{"compound": "Ru", "space_group": "P6_3/mmc, #194", "system": "exchange of a solute Mn atom with a neighboring Ru vacancy, 2.7 Å jump with fractional vector 1, 1, 0", "method": "r²SCAN", "remark": "not checked against measurements", "migration barrier [eV]": 1.25}